Computed values

| Crystal | Symmetry | Functional | Shear modulus [GPa] | E-modulus [GPa] |
|---|---|---|---|---|
| MoSc$_3$O$_6$ | R-3 | r²SCAN | 71 | 190 |
| Sc7Hf16VN16 | Fmmm | r²SCAN | 111 | 275 |
| IrNi$_{31}$Mo$_{16}$ | Fmm2 | GGA-PBEsol | 108 | 285 |
| ScTe$_2$ | P-3m1 | r2SCAN+rVV10 | 6 | 16 |
| NiAgF$_3$ | Cmcm | r²SCAN | 24 | 67 |
| BaMn3O6 | P21/c | r²SCAN | 38 | 101 |
| Pb$_2$SeBr$_2$ | P-3m1 | r2SCAN+rVV10 | 11 | 29 |
| MnSnSb2O8 | Cmmm | r²SCAN | 87 | 226 |